First-principles data

formula & space group & method & result \\
\hline
Ca1 Lu5 O18 Sc5 Si1 & Cm, no. 8 & r2SCAN0 & volume per atom 12.6 A^3/atom \\
KNaMgSnSe4 & P422 & r2SCAN+rVV10 & E$_{compound}$ − E$_{competing}$ phases 34 meV atom⁻¹ \\